First-principles data

[r2SCAN] MnRh₅Ti₂ [#55]: dNN(Mn–Rh) = 2.58 Å, dNN(Ti–Rh) = 2.61 Å